{"formula": "low-cristobalite SiO2(101) carrying 4.9 single silanol (≡Si–OH) sites per nm²", "case": "etch step (*O)3Ge(OH) + HCl(g) → (*O)3GeCl + H2O(g) (HCl replacing OH; Ge in place of the reacting Si atom), 1.63 nm² cell", "xc": "r2SCAN+rVV10", "remark": "this method missed its lab check on barriers", "Ea (from the adsorbed state) [eV]": 0.49, "TS energy relative to isolated reactants [eV]": 0.09, "Ea,rev (from adsorbed products) [eV]": 0.59}
{"formula": "H-covered Si(001)-2×1 with unrebonded SB steps", "case": "reaction BCl3(g) + H* → BCl2* + HCl(g) (exchange with a surface group; the two bonds swap partners) at a surface Si atom at a step's edge, 4.73 nm² cell", "xc": "RPBE//r2SCAN+rVV10", "remark": "not checked against measurements", "Ea from the adsorbed state [eV]": 2.44, "ETS relative to separated reactants [eV]": 2.65, "Ea,rev (from adsorbed products) [eV]": 1.50, "energetic span δE, max(Ej − Ei) with state j after state i, desorption included [eV]": 2.65}